Simulation summary

GaSe on BiI3 / r2SCAN+rVV10 with HSE06 band edges / electron barrier from the lower sheet into the upper 1.288 eV
WSeTe/MoSSe bilayer / r2SCAN+rVV10 with HSE06 band edges / electron barrier from the lower sheet into the upper 0.421 eV
MoSeS/PtSTe bilayer / r2SCAN+rVV10 with HSE06 band edges / electron barrier from the lower sheet into the upper -0.473 eV
PbFI/SnSe$_{2}$ bilayer / r2SCAN+rVV10 with HSE06 band edges / electron barrier from the lower sheet into the upper 0.894 eV
WSeS/SnS bilayer / r2SCAN+rVV10 with HSE06 band edges / electron barrier from the lower sheet into the upper -0.946 eV
PtSe$_{2}$/ZrNI bilayer / r2SCAN+rVV10 with HSE06 band edges / electron barrier from the lower sheet into the upper 0.168 eV
In2Se3-oct/InSe bilayer / r2SCAN+rVV10 with HSE06 band edges / electron barrier from the lower sheet into the upper -1.214 eV
GaSe/HfSeS bilayer / r2SCAN+rVV10 with HSE06 band edges / electron barrier from the lower sheet into the upper 1.365 eV
arsenene on SnSe2 / r2SCAN+rVV10 with HSE06 band edges / electron barrier from the lower sheet into the upper 1.477 eV
GaTe/ZrS$_{3}$ bilayer / r2SCAN+rVV10 with HSE06 band edges / electron barrier from the lower sheet into the upper 1.002 eV
MoTeS/SnSe$_{2}$ bilayer / r2SCAN+rVV10 with HSE06 band edges / electron barrier from the lower sheet into the upper 0.313 eV
ZrSeS/WSSe bilayer / r2SCAN+rVV10 with HSE06 band edges / electron barrier from the lower sheet into the upper -1.515 eV
PbFI/MoSSe bilayer / r2SCAN+rVV10 with HSE06 band edges / electron barrier from the lower sheet into the upper -0.530 eV
WSe$_{2}$/PtSeS bilayer / r2SCAN+rVV10 with HSE06 band edges / electron barrier from the lower sheet into the upper 0.972 eV
MoSTe/GaS bilayer / r2SCAN+rVV10 with HSE06 band edges / electron barrier from the lower sheet into the upper 0.262 eV
WTeSe on PtTe2 / r2SCAN+rVV10 with HSE06 band edges / electron barrier from the lower sheet into the upper 0.050 eV
MoSeTe/GaS bilayer / r2SCAN+rVV10 with HSE06 band edges / electron barrier from the lower sheet into the upper 0.119 eV
In2Se3-oct/Sb$_{2}$Te$_{2}$Se bilayer / r2SCAN+rVV10 with HSE06 band edges (remark: unreliable, as it has next to no gap) / electron barrier from the lower sheet into the upper -0.159 eV
MoSi$_{2}$N$_{4}$/W$_{0.25}$Mo$_{0.75}$Te$_{2}$ bilayer / r2SCAN+rVV10 with HSE06 band edges / electron barrier from the lower sheet into the upper 0.028 eV
MoS2 on MoTeSe / r2SCAN+rVV10 with HSE06 band edges / electron barrier from the lower sheet into the upper 0.022 eV
PtSe$_{2}$/WTeS bilayer / r2SCAN+rVV10 with HSE06 band edges / electron barrier from the lower sheet into the upper 0.262 eV
MoSe2 on HfNBr / r2SCAN+rVV10 with HSE06 band edges / electron barrier from the lower sheet into the upper 0.205 eV
PdS$_{2}$/ZrS$_{2}$ bilayer / r2SCAN+rVV10 with HSE06 band edges / electron barrier from the lower sheet into the upper 0.949 eV
ZrNBr on In2Se3-oct / r2SCAN+rVV10 with HSE06 band edges / electron barrier from the lower sheet into the upper 0.960 eV
ZrNBr/phosphorene bilayer / r2SCAN+rVV10 with HSE06 band edges / electron barrier from the lower sheet into the upper -0.589 eV
HfSSe/Sb$_{2}$Te$_{3}$ bilayer / r2SCAN+rVV10 with HSE06 band edges / electron barrier from the lower sheet into the upper -0.223 eV
PtSTe/In2Se3-oct bilayer / r2SCAN+rVV10 with HSE06 band edges (remark: unreliable, as it has next to no gap) / electron barrier from the lower sheet into the upper 1.326 eV
WSTe/HfSeS bilayer / r2SCAN+rVV10 with HSE06 band edges (remark: unreliable, as it has next to no gap) / electron barrier from the lower sheet into the upper 1.514 eV
SnS/ZrNI bilayer / r2SCAN+rVV10 with HSE06 band edges / electron barrier from the lower sheet into the upper 1.299 eV
InSe/SnSe bilayer / r2SCAN+rVV10 with HSE06 band edges / electron barrier from the lower sheet into the upper -0.843 eV
PbFI/MoSTe bilayer / r2SCAN+rVV10 with HSE06 band edges / electron barrier from the lower sheet into the upper -0.899 eV
ZrS$_{3}$/WSe$_{2}$ bilayer / r2SCAN+rVV10 with HSE06 band edges / electron barrier from the lower sheet into the upper -1.062 eV